Computed values

- Sc3HfH8 in I4/mmm: r²SCAN magnetization M 0.00 Bohr magnetons per atom
- hafnium titanium carbide (Hf₂Ti₃C₄) in C2/m, #12: r²SCAN rigidity modulus 153 GPa, Young's modulus 366 GPa
- half-Heusler TiIrAs in F-43m, (100) surface: r²SCAN specific surface energy 2.16 J/m²
- Ta2PbSe in P4/nmm: r²SCAN rigidity modulus 24 GPa, Young's modulus 61 GPa
- Co2NbTe6 in C2/m: r²SCAN calculated VBM–CBM gap 0.00 eV
- zirconium ruthenium oxide (ZrRuO₄) in P-1, #2: r²SCAN formation energy per atom -2.38 eV per atom
- CrB-type yttrium monosilicide in Cmcm, #63: r²SCAN average volume per atom 21.7 A^3/atom
- MgGeBi₂(001) in I-42d, #122: r2SCAN+rVV10 specific surface energy 0.51 J/m²
- Fe₃O₄ (iron(II,III) oxide) in C2/m, #12: r2SCAN+U Young's modulus 165 GPa; vs observed: Fe3O4 (magnetite, Fd-3m): Young's modulus = 230.3 GPa (298 K, average value)
- ScSi₂O₆ in P-1, #2: r²SCAN average volume per atom 12.2 A^3/atom
- barium ruthenium oxide (Ba₃RuO₅) in Pnnm, #58, NM calculation: r²SCAN density ρ 6.65 g/cm^3, atomization energy per atom 5.34 eV per atom, density of states at the Fermi level 0.388 per eV per atom
- ZnZrO₃ (zinc zirconate) in Pc, #7: r²SCAN formation energy per atom -2.88 eV per atom
- platinum gold chromium oxide (PtAu₂CrO₆) in P2, #3: r2SCAN+U density ρ 9.99 g/cm^3, decomposition energy (negative if stable) 33 meV atom⁻¹, density of states at the Fermi level 0.25 per eV per atom
- CuAuGeSe3 in P21/c: r2SCAN+rVV10 formation energy per atom -0.20 eV per atom
- YCoSi2 in Cmcm, (110) surface, no spin: r²SCAN specific surface energy 1.65 J/m²
- cobalt beryllium oxide (CoBe₃O) in P-4m2, #115: r²SCAN average volume per atom 8.3 A^3/atom
- scandium palladium arsenide (ScPdAs) in F-43m, #216: HSE06 calculated smallest direct gap 1.04 eV
- ScNi₂Pd₄ intermetallic in Pmma, #51: r²SCAN density ρ 9.86 g/cm^3, decomposition energy (negative if stable) 39 meV atom⁻¹, atomization energy per atom 4.72 eV per atom, density of states at the Fermi level 0.60 per eV per atom
- Ba3WInP4 in P-1: r²SCAN calculated smallest direct gap 0.18 eV
- Mg2FeH6 in Fm-3m: r²SCAN density ρ 2.85 g/cm^3, decomposition energy (negative if stable) -132 meV atom⁻¹, atomization energy per atom 2.78 eV per atom; vs observed: density = 2.76 g/cm³
- cobalt aluminum oxide (CoAlO₃) in C2/m, #12: r2SCAN+U incompressibility 206 GPa
- erbium manganese cobalt boride (Er₂Mn₃Co₄B₆) in R-3m, #166: r²SCAN average volume per atom 11.3 A^3/atom
- cobalt gallium oxide (CoGa₃O₆) in P-6m2, #187: r2SCAN+rVV10 (remark: the magnetic order is undecided) magnetization M 0.00 Bohr magnetons per atom
- Co(SO₄)F in P-1, #2: r2SCAN+U+rVV10 formation energy per atom -1.52 eV per atom